Computed values

AuGaSSe (I2₁2₁2₁, no. 24) by OFR2 -> E_form -0.37 eV/atom
TiMoN₂ (I4₁/amd, no. 141) by DFT-r2SCAN -> E_form -1.06 eV/atom
Mg2Nb2S7 (C2/m) by r²SCAN+rVV10 (remark: doubtful: it includes the strain energy of another functional's geometry) -> E_form -1.10 eV/atom
TiW2NbSi4 (Pmm2) by DFT (LDA) (remark: doubtful: it includes the strain energy of another functional's geometry) -> E_form -0.29 eV/atom
Fe₆PbSi (P4/mmm, no. 123) by AM05 -> E_form 0.02 eV/atom
ordered MgS₀.₂₅Se₀.₇₅ (Pmmm, no. 47) by DFT-HSE06 -> E_form -1.44 eV/atom
Sc4InGaN6 (P2/m) by DFT-r2SCAN -> E_form -1.44 eV/atom
chalcopyrite CdSnAs₂ by r²SCAN+D3(BJ) (remark: doubtful: it includes the strain energy of another functional's geometry) -> E_form -0.18 eV/atom [lab value: formation enthalpy = -60.7 kJ/mol]
In5P2Sb3 (R3m) by GAM -> E_form 0.01 eV/atom
TiMnSb (P4/nmm, no. 129) by MS0 -> E_form -0.32 eV/atom
MoNbPd₄ (Pmmm, no. 47) by DFT (LDA) (remark: doubtful: it includes the strain energy of another functional's geometry) -> E_form -0.30 eV/atom
BaRhAs₂ (R3̄m, no. 166) by r²SCAN+SOC -> E_form -0.85 eV/atom
Tl₃BiSe₄ (I4/mmm, no. 139) by DFT-HSE06 -> E_form -0.29 eV/atom
SrHfP₂O₈ (C2/m, no. 12) by SOGGA (remark: doubtful: it includes the strain energy of another functional's geometry) -> E_form -2.91 eV/atom
NiCu (I4₁/amd, no. 141) by DFT (LDA) (remark: doubtful: it includes the strain energy of another functional's geometry) -> E_form 0.04 eV/atom
Mg₃HfTi₂N₆ (C2/m, no. 12) by PET-OMat-S (machine-learned potential) -> E_form -1.41 eV/atom
HgZn₅S₃Te₃ (P3m1, no. 156) by DFT (LDA) (remark: doubtful: it includes the strain energy of another functional's geometry) -> E_form -0.46 eV/atom
La₂YLuO₆ (P6̄m2, no. 187) by r²SCAN+D3(BJ) -> E_form -3.51 eV/atom
TaNi₆Zn (P6̄m2, no. 187) by DFT-PBEsol -> E_form -0.24 eV/atom
MoNi₄ (R3̄m, no. 166) by MACE-MPA-0 (machine-learned potential) -> E_form 0.12 eV/atom
Y₄PAsBiSb (P2/m, no. 10) by SOGGA -> E_form -1.30 eV/atom
AlClIBr (P1, no. 1) by r²SCAN+D3(BJ) -> E_form -1.39 eV/atom
Fr₂AuScBr₂Cl₄ (I4/mmm, no. 139) by DFT-r2SCAN -> E_form -1.88 eV/atom
ordered Mg₀.₇₅Zn₀.₂₅Se₀.₂₅Te₀.₇₅ (R3m, no. 160) by DFT-r2SCAN -> E_form -1.01 eV/atom